When a free-standing (110) film of 5 cation layers cut from monoclinic (P21/c) Hf0.5Zr0.5O2 (Hf and Zr in alternate planes, bare) is calculated with r2SCAN+rVV10 (remark: not checked against measurements; the k-mesh can miss a band edge), the χ (from bulk CBM, face with higher E_vac) is 1.93 eV and the electron affinity χ of the lower-E_vac face, referenced to the bulk conduction band minimum is 1.84 eV.
When an unsupported (100) nanosheet comprising 6 cationic layers of antipolar Pbca-ZrO2 (indexed in a 10.1 × 5.3 × 5.1 Å basis, double-sided HF adsorption, 2 per side per 27 Å² cell) is calculated with HSE06 on r2SCAN+rVV10 geometries (remark: not checked against measurements; sensitive to the arrangement of H; the k-mesh can miss a band edge), the mean electron affinity χ of the two faces, referenced to the bulk conduction band minimum is 3.40 eV.